First-principles data

## α-Ga2O3, F_O
r2SCAN with HSE06 band edges + a hydrogenic model with r2SCAN's band mass results
remark: the host's gap may be too narrow; this method missed its lab check
donor level (0/1+) above Ev: 4.62 eV
donor level (0/1+) below Ec: 0.02 eV

## AlN(0001), with NH2 on three in four of the top Al atoms and NH3 on the rest, reaction N-H* + Mo(NMe2)4 → N-Mo(NMe2)3* + HNMe2 (Mo(NMe2)4 = tetrakis(dimethylamido)molybdenum), 1.00 nm² cell
rev-vdW-DF2//r2SCAN+rVV10 results
remark: r2SCAN+rVV10 missed its lab check on barriers; a lower path may exist; crowded by its periodic images; its electronic state is in doubt; the polar slab has an unscreened field
activation energy from the adsorbed state: 1.64 eV
ETS − E(separated reactants): 1.07 eV

## Cu (111), bare, reaction [C6H6N]* + HfCp(NMe2)3 → NMe2* + [C6H6N]Hf(C5H5)(NMe2)2 (HfCp(NMe2)3 = (cyclopentadienyl)tris(dimethylamido)hafnium) at a full inhibitor layer of aniline (bound by aniline → C6H6N* + ½ H2; 5.4 per nm²), less one molecule per cell,, 1.48 nm² cell, gas at 10 Pa
transition-state theory on rev-vdW-DF2//r2SCAN+rVV10 results
remark: not checked against measurements; a higher saddle may lie on the way; a surface atom is drawn up, over an unknown barrier; an inhibitor lifts off the surface, over an unknown barrier; from a constrained structure, not a true saddle; the true top may be higher; with estimated vibrations
log10(net TOF / s⁻¹) at 150 °C, without competing reactions: -29.1
log10(net TOF / s⁻¹) at 250 °C, without competing reactions: -24.0
log10(net TOF / s⁻¹) at 350 °C, without competing reactions: -20.6

## zincblende InP, C_i
DFT-HSE06 results
remark: a lower state may be missing; this method missed its lab check
double donor level (1+/2+) above Ev: 0.32 eV
double donor level (1+/2+) below Ec: 1.09 eV
donor level (0/1+) above Ev: 0.83 eV
donor level (0/1+) below Ec: 0.59 eV